DFT results

At the DFT (PBEsol) level, CaAgO2 [Cmme] (-2.4% uniaxial deformation along [001]) shows a V/N of 12.9 Å³/atom.
At the DFT (PBEsol) level, Cs4V2S5 [Cm] (-0.8% biaxial strain in the (010) plane) shows a max. atomic spin moment m_s of 1.416 μB, a ΔE vs. the undeformed cell of 0.218 meV/atom and an average of the two in-plane principal stresses (tension taken as positive) of -0.145 GPa.